complex formation step Cu(C3H4N2)(OH) + C3H3N2⁻ ⇄ Cu(C3H3N2)2⁻ + H2O in aqueous medium, ligand, in any protonation state: pyrazole; ωB97M-V/SMD//B3LYP-D4 with 12 explicit outer waters (remark: this method missed its lab check; the method's mean absolute error on like measurements is 1.8 log units); log10 of the binding constant at 25 °C 5.5; standard Gibbs energy of reaction at 25 °C -31.4 kJ/mol
reaction cyclo[CCHCHCHCH]* → cyclo[CCCHCHCH]* + H* on Si-terminated CoSi2(111); r2SCAN+rVV10//rev-vdW-DF2 (remark: the same calculation in rev-vdW-DF2 missed its lab check); activation barrier from the adsorbed reactant 1.05 eV
isolated Cu adatom at the A-type step (square microfacet) of Pt(111); transition-state theory on r2SCAN+rVV10 with PBEsol's prefactor (remark: this method missed its lab check on barriers; the slab's magnetism may be an artefact); rate per path of hopping along the step's foot (25 °C) 230 s⁻¹; rate per path of hopping along the step's foot (100 °C) 29000 s⁻¹; rate per path of hopping along the step's foot (250 °C) 7.1e+06 s⁻¹; rate per path of hopping along the step's foot (400 °C) 1.5e+08 s⁻¹
aqueous cleavage of the Si-F bond of Si(OSiH3)2(OH)-F (a cluster model of fluorinated SiO2) by OH⁻, 3 additional explicit H₂O, etchant at 1 mol L⁻¹, alternative pathway (associative) rather than the lowest found; r2SCAN-D4/SMD//B3LYP-D4 (remark: this method missed its lab check); Gibbs energy barrier at 25 °C (largest rise from the reactants or any minimum reached first) 60.0 kJ/mol
amorphous InGaZnO4, O atom (bonded to 1 In and 2 Ga at 1.82 to 2.23 Å), defect-free, quenched sample 7; r²SCAN (remark: such values missed their lab check; a learned potential made the glass); quadrupole coupling C_Q of ¹⁷O -3.00 MHz; field-gradient asymmetry η 0.86
clean TiN(100) surface, reaction [C4H7O]* + Ru(PhEt)(Et-chd) → [C4H7O]Ru(PhEt)* + Et-chd (Ru(PhEt)(Et-chd) = (1-ethyl-1,4-cyclohexadiene)(ethylbenzene)ruthenium) at a full inhibitor layer of butanal (bound by butanal → C4H7O* + ½ H2; 5.6 per nm²), less one molecule per cell,, A = 1.78 nm², P = 10 Pa; transition-state theory on rev-vdW-DF2//r2SCAN+rVV10 (remark: not checked against measurements; from a constrained structure, not a true saddle; the separated products may be too high; the true top may be higher; with estimated vibrations); log10 of the net rate per site in s⁻¹, ignoring competing reactions (150 °C) -31.5; log10 of the net rate per site in s⁻¹, ignoring competing reactions (250 °C) -25.8; log10 of the net rate per site in s⁻¹, ignoring competing reactions (350 °C) -21.8
OH-covered a-SiO2 with 4.1 OH nm⁻², reaction O-Si(nPr)(OMe)2* + H2O → O-Si(nPr)(OH)(OMe)* + MeOH (co-reactant's ligand exchange; following O-H* + Si(nPr)(OMe)3 → O-Si(nPr)(OMe)2* + MeOH; the grafted Si is bonded to one O of the surface), 1.45 nm² supercell; RPBE//r2SCAN+rVV10 (remark: not checked against measurements; one patch of a glass that a learned potential made); adsorption energy before reaction (negative if bound) 0.06 eV; reaction energy (from the separated reactants to the separated products) 0.08 eV; reaction energy (from the separated reactants to the separated products, at the best site found) 0.17 eV; reaction energy (from the separated reactants to the adsorbed products, before desorption) 0.16 eV; desorption energy of the gaseous product -0.09 eV
amorphous 3:2:1 indium-gallium-zinc oxide, In atom (bonded to 5 O; to 6 O without the defect; 2.38 Å from the defect) at an O vacancy (charge +2; the missing O was bonded to 4 In; nearest metals In at 2.4 Å, In at 2.6 Å, In at 2.6 Å, In at 2.7 Å and Ga at 3.8 Å); r²SCAN (remark: not checked against measurements; a learned potential made the glass; without the cell's charged background, about 0.2 eV higher per unit of positive charge; with the core hole its sign may differ); initial-state In 1s binding-energy shift (relative to its element's mean in the defect-free film) -0.10 eV; initial-state In 1s binding-energy shift (relative to the same atom without the defect) -0.07 eV
polar orthorhombic ZrO2 (space group Pca2₁), epitaxially strained to the (111) plane of the polar phase at 0% biaxial strain, in its own lowest-energy orientation; r2SCAN+rVV10 (remark: not checked against measurements); energy relative to the polar Pca21 film 0.0 meV per formula unit
the reaction OBO* → BO* + O* on Rh(111); optB88-vdW//rev-vdW-DF2 (remark: the same calculation in rev-vdW-DF2 missed its lab check); activation barrier from the adsorbed reactant 1.46 eV
RhAl (space group Pm-3m), C trapped at a vacancy of Rh, C next to 4 Al and 1 Rh, including the vacancy's formation, C taken from CH4 with release of H2, removed Rh referred to the pure element; RPBE on rescaled r2SCAN geometries (remark: not checked against measurements); solution energy (without zero-point energy) 6.11 eV; solution energy (with zero-point energy from r2SCAN) 5.56 eV
Pt2CuIn (space group P4/mmm, #123); HSE (remark: not checked against measurements); product ρλ of resistivity and mean free path (constant mean free path, along a) 16.5 ×10⁻¹⁶ Ω m²; product ρλ of resistivity and mean free path (constant mean free path, along c) 10.2 ×10⁻¹⁶ Ω m²; product ρλ of resistivity and mean free path (constant mean free path, averaged over directions) 13.7 ×10⁻¹⁶ Ω m²
hydroxylated (-111) surface of monoclinic HfO2, bearing 2.3 terminal and 2.3 bridging OH groups per square nanometre, reaction O-Hf(NEt2)3* + H2O → O-Hf(NEt2)2(OH)* + HNEt2 (co-reactant's ligand exchange; following O-H* + Hf(NEt2)4 → O-Hf(NEt2)3* + HNEt2; the grafted Hf is bonded to two O of the surface), 1.31 nm² supercell; HSE06-D3(BJ)//r2SCAN+rVV10 (remark: r2SCAN+rVV10 missed its lab check on barriers; a higher saddle may lie on the way; the barrier may be largely the molecule's release from another site); activation barrier (from the adsorbed state) 1.74 eV; transition-state energy (relative to the separated reactants) 0.54 eV; reverse barrier (from the adsorbed products) 0.81 eV
amorphous In-Ga oxide (In:Ga = 3:1), O atom (bonded to 2 In and 1 Ga; 3.42 Å from the defect) (the higher in coupling of 2 such) at interstitial H (charge +1; as a hydroxyl; nearest metals In at 2.5 Å, In at 2.7 Å, In at 2.7 Å, Ga at 2.8 Å and Ga at 2.9 Å); LAK on r2SCAN geometries (remark: such values missed their lab check; a learned potential made the glass; includes a lasting rearrangement of the glass); quadrupole coupling C_Q of ¹⁷O 5.89 MHz
diffusion of the interstitial H along the Σ13 (510)[001] symmetric tilt grain boundary in diamond-cubic Si, charge 0; DD-PBE0 (remark: not checked against measurements); migration barrier (along [001]) 0.65 eV; migration barrier (along [1-50]) 0.58 eV; migration barrier in the easiest direction minus the bulk's 0.20 eV; migration barrier in the easiest direction minus the bulk's, plus the segregation energy -0.51 eV
β-Si3N4(0001) with surface densities of 6.0 nm⁻² for NH2 and 6.0 nm⁻² for NH, band of the Si-Cl stretch of Cl bonded to Si (mixed with the torsion of NH2 bonded to Si; skeletal bend at Si bonded to two C, Cl and N; one mode per cell) at the reacting site after the step N-H* + SiMe3Cl → N-SiMe2Cl* + CH4, 1.5 nm² surface cell; rev-vdW-DF2 (remark: not checked against measurements; the product may have lower forms; less sure, as it couples to atoms that were held); infrared intensity (per cell, field normal to the surface) 0.4 km/mol